DFT results

amorphous InGaZnO4 of low density (4.75 g/cm³), O atom (bonded to 2 In, 1 Ga and 1 Zn; 3.60 Å from the defect) at interstitial H (charge +1; as a hydroxyl; nearest metals Zn at 2.5 Å, Ga at 2.6 Å, Zn at 2.6 Å, In at 2.6 Å and In at 2.8 Å) by HSE06 on r2SCAN geometries (remark: such values missed their lab check; a learned potential made the glass) => quadrupole coupling C_Q of ¹⁷O -1.99 MHz